r²SCAN gives HfFe6Sn6 in P6/mmm, No. 191 a magnetic moment per atom of 0.00 μB/atom.